At the r2SCAN+rVV10 level, Sr6Ge2ON in Fm-3m shows a DOS at EF of 0.53 per eV per atom.